Computed values

We ran B2GP-PLYP-D3(BJ)//ωB97X-D3(BJ) on the gas-phase ion-pair dissociation e⁻ + TaOI₂ → TaOI⁺ + I⁻ + e⁻ (remark: not checked against measurements) and found that its thermochemical threshold Eth(0 K) is 8.57 eV.

We ran LDA on r²SCAN+rVV10 geometries on the W/o-Hf₀.₅Zr₀.₅O₂/W stack in short circuit ((001)-oriented Pca2_1 film, (110)-oriented metal) (8 cation planes thick, ordered alloy, bcc W strained to fit the film, abrupt single-domain model, polarization counted from cubic fluorite, with 1/6 O removed for each outermost cation at its top interface, at the top electrode) (remark: the same calculation in r2SCAN+rVV10 missed its lab check; includes any change in the interface's bonding) and found that its ferroelectric modulation of the electron barrier height (polarisation away from minus towards the electrode) is -0.15 eV.

When the reaction [C5H4N]* + MoO2Cl2 → Cl* + [C5H4N]MoO2Cl* at a full inhibitor layer of pyridine (bound by pyridine → C5H4N* + ½ H2; 4.7 per nm²), less one molecule per cell, on clean W(110) (10 Pa gas pressure, 1.48 nm² cell) is calculated with transition-state theory on r²SCAN+rVV10 (remark: not checked against measurements; from a constrained structure, not a true saddle; the product can fall back, so it assumes a further step that takes 1 s; with estimated vibrations), the log10 of the site-normalized net reaction rate in s⁻¹ at 250 °C, with competing channels neglected is -0.3, the log10 of the site-normalized net reaction rate in s⁻¹ at 400 °C, with competing channels neglected is -0.3 and the log10 of the site-normalized net reaction rate in s⁻¹ at 550 °C, with competing channels neglected is -0.2.

We ran HSE06 on CaGaN [P4/nmm, No. 129] (r2SCAN-relaxed structure) and found that its product of bulk resistivity and electron mean free path for current along a, with constant mean free path is 18.0 ×10⁻¹⁶ Ω m², its ρλ along the c axis at constant λ is 132 ×10⁻¹⁶ Ω m² and its constant-mean-free-path ρλ (harmonic mean over the three principal axes) is 25.2 ×10⁻¹⁶ Ω m².